Computed values

Mn5Ni (space group Amm2, no. 38) / PBEsol / ΔEf -0.03 eV per atom
MoGaO4 (space group Cmmm, no. 65) / r2SCAN / ΔEf -2.08 eV per atom